Calculations on Ba4GeSeTe4 in R3m with PBE0 yield a theoretical energy band gap of 2.00 eV.